## Ru(0001) slab with H adatoms in threefold fcc sites at full monolayer coverage, F atom (bonded to 3 Ru of the surface; accepting an H bond from F) of reacted F2 (split into HF (with H from the slab, with no bond to the surface) and F (on Ru)), θ = 0.99 nm⁻²
RPBE ΔSCF on r2SCAN+rVV10 geometries results
remark: not checked against measurements; other products may be lower
core-level F 1s binding-energy shift (relative to F bonded to F in gaseous F2, after adding the adsorbate-free surface's work function): -8.68 eV